First-principles data

CaCu<sub>2</sub>As<sub>2</sub> in P4/nmm, (100) surface plane, 8.2 Å film | PBEsol | DOS near E<sub>F</sub> (about ±0.2 eV) 0.463 states/eV per atom